Computed values

Experimentally, CuGaSe2 (I-42d) has a = 5.607, c = 10.99 Å (chalcopyrite) and a density of 5.56 g/cm³ (chalcopyrite). We ran hybrid DFT (HSE06) on chalcopyrite CuGaSe₂ [I4̄2d, tetragonal] and found that its unit-cell parameter a is 5.650 Å, its c is 11.11 Å, its mass density is 5.454 g/cm^3, its mean nearest-neighbour (NN) spacing is 2.431 Å and its mean Se–neighbor distance (4 nearest neighbors) is 2.433 Å.